Computed values

| compound | space group | case | method | substitution energy E_sub [eV] |
|---|---|---|---|---|
| B4ReTh | Cmmm | W on the Re site (W_Re), 1-in-4 replacement | r2SCAN | 0.30 |